Simulation summary

V2CoRh3 (Cmmm) was studied in r2SCAN, where its magnetic moment equals 0.04 Bohr magnetons per atom.
V3Cr2Ga3 (Imm2) was studied in r2SCAN, where its magnetic moment equals 0.29 Bohr magnetons per atom.
TlPuTe2 (R-3m) was studied in r2SCAN+rVV10, where its magnetic moment equals 1.25 Bohr magnetons per atom.
MgFe4P12O36 (P1) was studied in r2SCAN+U, where its magnetic moment equals 0.15 Bohr magnetons per atom.
YNb2Co9 (R-3m) was studied in r2SCAN, where its magnetic moment equals 1.19 Bohr magnetons per atom.
Within r2SCAN, Ni5Ge (Cmme) is found to have a magnetic moment of 0.00 Bohr magnetons per atom.
Within r2SCAN+U, Sr3NiTc2O9 (P-3m1) is found to have a magnetic moment of 0.00 Bohr magnetons per atom.
Within r2SCAN+rVV10, Cs2Br5Cl12 (C2/m) is found to have a magnetic moment of 0.00 Bohr magnetons per atom.
CaCoH4 (Cmcm) was studied in r2SCAN, where its magnetic moment equals 0.17 Bohr magnetons per atom.
NiS (P4_2/mnm) was studied in r2SCAN, where its magnetic moment equals 0.00 Bohr magnetons per atom.
Within r2SCAN, Hf2TiIn3 (Cmmm) is found to have a magnetic moment of 0.00 Bohr magnetons per atom.
Within r2SCAN+rVV10, Tl2Sc2PaSe6 (C2/m) is found to have a magnetic moment of 0.00 Bohr magnetons per atom.
Cs2VTeSe2 (C2/m) was studied in r2SCAN+rVV10, where its magnetic moment equals 0.00 Bohr magnetons per atom.
Within r2SCAN, Mo4Cr3 (I4/mmm) is found to have a magnetic moment of 0.00 Bohr magnetons per atom.
V8Cr2Co (C2/m) was studied in r2SCAN, where its magnetic moment equals 0.00 Bohr magnetons per atom.
La5Al2Sn (I4/mcm) was studied in r2SCAN, where its magnetic moment equals 0.02 Bohr magnetons per atom.